C-type Dy2O3(110) with a cubic Cu3VS4(110) overlayer by r2SCAN+rVV10 => work of separation 1.14 J/m², shortest distance across 1.84 Å, interface dipole 1.36 eV
corundum-structured In2O3(11−20)–Ni(001) interface by r2SCAN+rVV10 (remark: this method failed a lab check: a work of adhesion's change between two substrates) => work of separation 2.30 J/m², work of adhesion (at most twice the metal's surface energy) 2.30 J/m², contact angle 102 degrees
orthorhombic AlGaN2(010) [wurtzite (10-10)] with a cubic YN(100) overlayer by r2SCAN+rVV10 => work of separation 1.43 J/m², shortest distance across 2.08 Å, interface dipole -1.78 eV
pyroxene-type BiGaO3(010) with a 4H SiC(11-20) overlayer by r2SCAN+rVV10 => work of separation 1.28 J/m², shortest distance across 1.72 Å, interface dipole 2.29 eV
Hf-terminated SrHfO3(010)–Zr(0001) interface by r2SCAN+rVV10 (remark: this method failed a lab check: a work of adhesion's change between two substrates) => work of separation 1.95 J/m², work of adhesion (at most twice the metal's surface energy) 1.95 J/m², contact angle 90.1 degrees
rhombohedral SrCN2(01-12) with a fcc Au(110) overlayer by r2SCAN+rVV10 (remark: this method failed a lab check: work of separation) => work of separation 0.889 J/m²
tetragonal CdSnAs2(101) with a cubic BP(110) overlayer by r2SCAN+rVV10 => work of separation 0.561 J/m², shortest distance across 2.12 Å, interface dipole 0.324 eV
orthorhombic BaNb2O6(021) with an α-Ta(111) overlayer by r2SCAN+rVV10 (remark: this method failed a lab check: work of separation) => work of separation 1.35 J/m²
cubic CaSe(100) with a hexagonal Na3P(0001) overlayer by r2SCAN+rVV10 => work of separation 0.492 J/m², shortest distance across 2.75 Å, interface dipole -0.978 eV
tetragonal CuGaSe2(103) with a hexagonal K3As(10-10) overlayer by r2SCAN+rVV10 => work of separation 0.980 J/m², shortest distance across 2.42 Å, interface dipole -3.15 eV
perovskite LaLuO3(001) with a chalcopyrite CuAlTe2(110) overlayer by r2SCAN+rVV10 => work of separation 1.40 J/m², shortest distance across 1.75 Å, interface dipole 1.47 eV
cubic GaAs(100) with a cubic KZnF3(100) overlayer, fit 2 by r2SCAN+rVV10 => work of separation 0.881 J/m², shortest distance across 1.94 Å, interface dipole 0.207 eV
perovskite SrBiO3(010) with a monoclinic Pb2O3(10-1) overlayer by r2SCAN+rVV10 => work of separation 1.42 J/m², shortest distance across 2.18 Å, interface dipole 0.280 eV
Fm-3m TaC(100) on I4/mcm V5Si3(100) by r2SCAN+rVV10 => work of separation 3.12 J/m², shortest distance across 2.00 Å, contact potential -0.0728 eV
trigonal BaMg2As2(0001) with a tetragonal Ba4As2O(101) overlayer by r2SCAN+rVV10 => work of separation 0.773 J/m², shortest distance across 1.90 Å, interface dipole -1.60 eV
anatase-structured TiO2(001)–Bi(0001) interface by r2SCAN+rVV10 (remark: this method failed a lab check: a work of adhesion's change between two substrates) => work of separation 0.390 J/m², work of adhesion (at most twice the metal's surface energy) 0.390 J/m²